First-principles data

| Compound | Symmetry | Theory | Result |
|---|---|---|---|
| In₁₁Se₁₆(001) | P4̄m2 | DFT (r2SCAN) | surface energy per unit area 0.22 J m-2 |
| chalcopyrite As₂SnZn | - | r2SCAN+rVV10 | largest principal value of the r2SCAN BTE lattice thermal conductivity tensor at room temperature 18.64 W/(m K) |